DFT results

Compound; Symmetry; Case; Functional; Defect formation energy [eV]
Ba3B6O11F2; No. 4; neutral oxygen monovacancy (V_O), Wyckoff position 2a at (0.18, 0.76, 0.62), O-rich limit; r2SCAN meta-GGA; 6.2
Ga2Ta3; No. 127; neutral tantalum monovacancy (V_Ta), Wyck. 4h, x/a = 0.18, y/b = 0.68, z/c = 0.5, Ta-rich chemical potentials; r2SCAN meta-GGA; 3.1
NaGeTaO5; No. 15; neutral oxygen monovacancy (V_O), 8f position, fractional coordinates 0.2, 0.44, 0.91, oxygen-rich environment; r2SCAN meta-GGA; 4.0
BaPTe3; No. 14; neutral barium monovacancy (V_Ba), Ba-rich chemical potentials; r2SCAN+rVV10; 6.6